Computed values

Within transition-state theory on PBEsol with r2SCAN+rVV10's prefactor, a single In adatom on Si(100)-(2×1), with one OH and one H on each dimer, and every OH on the same side of the row (remark: the same calculation in r2SCAN+rVV10 missed its lab check on barriers) is found to have an adatom hop rate per path along the easy diffusion direction at 25 °C of 170000 s⁻¹, an adatom hop rate per path along the easy diffusion direction at 100 °C of 4.1e+06 s⁻¹, an adatom hop rate per path along the easy diffusion direction at 250 °C of 1.6e+08 s⁻¹ and an adatom hop rate per path along the easy diffusion direction at 400 °C of 1.2e+09 s⁻¹.
a single Ag adatom on monolayer WS₂ was studied in transition-state theory on r2SCAN+rVV10 (remark: this method missed its lab check on barriers; only a scale, as the barrier is under 3 kT), where its adatom hop rate per path along the easy diffusion direction at 25 °C equals 8.7e+10 s⁻¹, its adatom hop rate per path along the easy diffusion direction at 100 °C equals 1.4e+11 s⁻¹, its adatom hop rate per path along the easy diffusion direction at 250 °C equals 2.3e+11 s⁻¹ and its adatom hop rate per path along the easy diffusion direction at 400 °C equals 3.1e+11 s⁻¹.
Within transition-state theory on RPBE with r2SCAN+rVV10's prefactor, a Mn adatom on Al(100) (remark: the same calculation in r2SCAN+rVV10 missed its lab check on barriers) is found to have an adatom hop rate per path along the easy diffusion direction at 25 °C of 0.024 s⁻¹, an adatom hop rate per path along the easy diffusion direction at 100 °C of 19 s⁻¹, an adatom hop rate per path along the easy diffusion direction at 250 °C of 38000 s⁻¹ and an adatom hop rate per path along the easy diffusion direction at 400 °C of 2.5e+06 s⁻¹.
Within transition-state theory on RPBE with PBEsol's prefactor, a single Al adatom on V(110) (remark: the same calculation in r2SCAN+rVV10 missed its lab check on barriers; the slab's magnetism may be an artefact; only a scale, as the barrier is under 3 kT) is found to have an adatom hop rate per path along the easy diffusion direction at 100 °C of 1.8e+11 s⁻¹, an adatom hop rate per path along the easy diffusion direction at 250 °C of 3.9e+11 s⁻¹ and an adatom hop rate per path along the easy diffusion direction at 400 °C of 6e+11 s⁻¹.
one adsorbed W atom on the bare (100) surface of TaC was studied in transition-state theory on rev-vdW-DF2 with r2SCAN+rVV10's prefactor (remark: the same calculation in r2SCAN+rVV10 missed its lab check on barriers), where its adatom hop rate per path along the easy diffusion direction at 25 °C equals 4.7e+07 s⁻¹, its adatom hop rate per path along the easy diffusion direction at 100 °C equals 4.9e+08 s⁻¹, its adatom hop rate per path along the easy diffusion direction at 250 °C equals 7e+09 s⁻¹ and its adatom hop rate per path along the easy diffusion direction at 400 °C equals 3.1e+10 s⁻¹.
a single Ni adatom on Mo(110) under 3% of biaxial tension was studied in transition-state theory on r2SCAN+rVV10 (remark: not checked against measurements), where its adatom hop rate per path along the easy diffusion direction at 25 °C equals 140000 s⁻¹, its adatom hop rate per path along the easy diffusion direction at 100 °C equals 3.4e+06 s⁻¹, its adatom hop rate per path along the easy diffusion direction at 250 °C equals 1.3e+08 s⁻¹ and its adatom hop rate per path along the easy diffusion direction at 400 °C equals 1e+09 s⁻¹.
Within transition-state theory on PBEsol, an isolated Os atom adsorbed on the basal plane of single-layer 1T-ZrS₂ (remark: the same calculation in r2SCAN+rVV10 missed its lab check on barriers; assumes that the spin changes freely along the path; the prefactor is assumed, and may be tenfold off) is found to have an adatom hop rate per path along the easy diffusion direction at 25 °C of 3.9 s⁻¹, an adatom hop rate per path along the easy diffusion direction at 100 °C of 1400 s⁻¹, an adatom hop rate per path along the easy diffusion direction at 250 °C of 1.2e+06 s⁻¹ and an adatom hop rate per path along the easy diffusion direction at 400 °C of 5.5e+07 s⁻¹.
a single Ta_ad on clean Al₂O₃(0001) (α phase) was studied in transition-state theory on PBEsol with r2SCAN+rVV10's prefactor (remark: the same calculation in r2SCAN+rVV10 missed its lab check on barriers; assumes that the spin changes freely along the path), where its adatom hop rate per path along the easy diffusion direction at 25 °C equals 5.5e-12 s⁻¹, its adatom hop rate per path along the easy diffusion direction at 100 °C equals 3.7e-07 s⁻¹, its adatom hop rate per path along the easy diffusion direction at 250 °C equals 0.12 s⁻¹ and its adatom hop rate per path along the easy diffusion direction at 400 °C equals 130 s⁻¹.
an In adatom on Pt(100) was studied in transition-state theory on r2SCAN+rVV10 (remark: this method missed its lab check on barriers), where its adatom hop rate per path along the easy diffusion direction at 25 °C equals 10 s⁻¹, its adatom hop rate per path along the easy diffusion direction at 100 °C equals 2200 s⁻¹, its adatom hop rate per path along the easy diffusion direction at 250 °C equals 1e+06 s⁻¹ and its adatom hop rate per path along the easy diffusion direction at 400 °C equals 3.1e+07 s⁻¹.
Within transition-state theory on r2SCAN+rVV10 with rev-vdW-DF2's prefactor, a single In adatom on clean tetragonal W₂N(001) (β-Mo₂N structure) (remark: this method missed its lab check on barriers; the slab's magnetism may be an artefact; the surface is metastable, as it has a lower form) is found to have an adatom hop rate per path along the easy diffusion direction at 25 °C of 1.6 s⁻¹, an adatom hop rate per path along the easy diffusion direction at 100 °C of 470 s⁻¹, an adatom hop rate per path along the easy diffusion direction at 250 °C of 320000 s⁻¹ and an adatom hop rate per path along the easy diffusion direction at 400 °C of 1.2e+07 s⁻¹.
Within transition-state theory on PBEsol, a single Mo adatom on the W_0.75Ge_0.25 top layer of W(110) (remark: not checked against measurements; the adatom is metastable, as it's lower once it enters or rearranges the surface; the added element's arrangement is assumed; the prefactor is assumed, and may be tenfold off) is found to have an adatom hop rate per path along the easy diffusion direction at 25 °C of 0.0046 s⁻¹, an adatom hop rate per path along the easy diffusion direction at 100 °C of 6.4 s⁻¹, an adatom hop rate per path along the easy diffusion direction at 250 °C of 26000 s⁻¹ and an adatom hop rate per path along the easy diffusion direction at 400 °C of 2.8e+06 s⁻¹.
Within transition-state theory on PBEsol with r2SCAN+rVV10's prefactor, a lone Au atom adsorbed on Cu(110) with both in-plane lattice constants expanded by 3% (remark: not checked against measurements) is found to have an adatom hop rate per path along the easy diffusion direction at 25 °C of 480000 s⁻¹, an adatom hop rate per path along the easy diffusion direction at 100 °C of 9.6e+06 s⁻¹, an adatom hop rate per path along the easy diffusion direction at 250 °C of 2.9e+08 s⁻¹ and an adatom hop rate per path along the easy diffusion direction at 400 °C of 1.9e+09 s⁻¹.